Computed values

ZnInGaTe3S [No. 1] was studied in r2SCAN+rVV10, where its mean electron effective mass equals 0.23 m_e.
Hg3BeTe4 [I-42m] was studied in r2SCAN+rVV10, where its mean electron effective mass equals 0.05 m_e.
Within DFT (r2SCAN), LiLa(CN2)2 [No. 11] is found to have a mean electron effective mass of 3.30 m_e.
Within r2SCAN+rVV10, K2AgSbCl6 [No. 2] is found to have a mean electron effective mass of 0.55 m_e.
Li2NiCl4 [No. 65] was studied in r2SCAN+U, where its mean electron effective mass equals 4.40 m_e.
Within r2SCAN+rVV10, C14H12CoN8 [No. 2] is found to have a mean electron effective mass of 13.00 m_e.
Within r2SCAN+rVV10, SrHoAgTe3 [No. 11] is found to have a mean electron effective mass of 0.41 m_e.
CsTlZnF4 [No. 11] was studied in DFT (r2SCAN), where its mean electron effective mass equals 0.72 m_e.
C6H8CdN6O6 [No. 14] was studied in r2SCAN+rVV10, where its mean electron effective mass equals 11.00 m_e.
Within DFT (r2SCAN), TaSeO5 [No. 1] is found to have a mean electron effective mass of 1.30 m_e.
Within r2SCAN+rVV10, La2NI3 [No. 12] is found to have a mean electron effective mass of 1.40 m_e.
Within r2SCAN+rVV10, Na3LiTe2 [P-4m2] is found to have a mean electron effective mass of 0.25 m_e.
Cs3Ba2US6 [No. 12] was studied in r2SCAN+rVV10, where its mean electron effective mass equals 5.80 m_e.
borcarite Ca4Mg[B4O6(OH)6](CO3)2 was studied in r2SCAN+rVV10, where its mean electron effective mass equals 1.80 m_e.
Within DFT (r2SCAN), orthorhombic La2TiO5 is found to have a mean electron effective mass of 2.80 m_e.
KTl2NdBr6 [No. 146] was studied in r2SCAN+rVV10, where its mean electron effective mass equals 2.20 m_e.
MnGe2O6 [No. 136] was studied in r2SCAN+U, where its mean electron effective mass equals 0.76 m_e.
K2LiHoCl6 [No. 14] was studied in r2SCAN+rVV10, where its mean electron effective mass equals 6.50 m_e.
BaBr2·H2O [No. 62] was studied in DFT (r2SCAN), where its mean electron effective mass equals 0.36 m_e.
Ba2SrBi2 [No. 36] was studied in r2SCAN+rVV10, where its mean electron effective mass equals 0.37 m_e.
BaBiS3 [P212121] was studied in r2SCAN+rVV10, where its mean electron effective mass equals 1.50 m_e.
Within r2SCAN+rVV10, PuO2(SeO3) [No. 11] is found to have a mean electron effective mass of 22.00 m_e.
Tl2UO2S2 [C2/m] was studied in r2SCAN+rVV10, where its mean electron effective mass equals 6.40 m_e.
Within r2SCAN+U+rVV10, RbSrTiCl6 [No. 9] is found to have a mean electron effective mass of 14.00 m_e.